Computed values

Task: estimate the PBE0-D3(BJ)/SMD//B3LYP-D4 result for the reaction in water of the OH⁻ anion with the silicon nitride model compound SiF3-NHSi(NH2)3 to break the Si–N bond (1 M etchant, 3 more waters treated explicitly, associative channel) (remark: this method missed its lab check).
Answer: free energy of the Si–N bond-breaking transition state TS4 relative to the isolated reactants at 25 °C -27.1 kJ/mol and free energy of the product complex with respect to the isolated reactants at 25 °C -84.3 kJ/mol

Task: estimate the ωB97M-V/C-PCM//B3LYP-D4 result for acid hydrolysis of the Si–N bond in the silicon nitride cluster model SiF3-NHSi(NH2)3 by H3O⁺ in aqueous solution (1 M etchant, 3 more waters treated explicitly, associative channel) (remark: this method missed its lab check).
Answer: free energy of the Si–N bond-breaking transition state TS4 relative to the isolated reactants at 25 °C -27.2 kJ/mol and free energy of the product complex with respect to the isolated reactants at 25 °C -71.5 kJ/mol